First-principles data

Formula & Space group & Functional & Remark & ω_max(Γ) [1/cm] \\
\hline
In2Ga3AlSb6 & P3m1 & SevenNet-0 (machine-learned potential) & without LO-TO splitting & 277 \\